| formula | space group | functional | density of states at the Fermi energy [per eV per atom] |
|---|---|---|---|
| calcium rhodium palladium arsenide (Ca2RhPd3As4) | P-4m2 | r²SCAN | 0.57 |